Computed values

With r2SCAN, we obtain for P impurity at the Sigma 11 (332) symmetric tilt boundary about [1-10] in fcc Cu (substitutional at the most open Cu site, one solute per 1.20 nm²) (remark: this method missed its lab check) an E_seg vs. substitutional solute in bulk Cu (E_seg < 0: segregation favored) of -0.16 eV.

With RPBE, we obtain for In at the Cu(111)/C-terminated 3C-SiC(-1-1-1) coincidence interface (one solute atom per 0.72 nm², with SiC strained -1.4% and -1.4% to fit a 13:9 surface-cell match at 13.9° rotation) (remark: not checked against measurements; an idealized interface, with no sites tried inside the SiC) a segregation energy at the most stable site, relative to a substitutional site in bulk Cu (negative = favorable segregation) of -0.17 eV.